Task: estimate the LAK on r²SCAN geometries result for an O atom (neighbours Ga at 1.83 Å (which has 3 O), In at 2.15 Å (5 O), In at 2.17 Å (5 O); 2.78 Å from the defect) at an O vacancy (charge +1; the missing O was bonded to 2 Ga and 2 Zn; nearest metals Ga at 1.7 Å, Zn at 2.1 Å, Zn at 2.3 Å, Ga at 2.6 Å and Zn at 3.5 Å) in low-density amorphous InGaZnO₄ (5.24 g/cm³) (remark: a learned potential made the glass; the structure isn't a minimum in HSE06; this form is never the stable one in HSE06).
Answer: net s spin on the atom (in its PAW sphere) 0.007 electrons and net p spin on the atom (in its PAW sphere) 0.056 electrons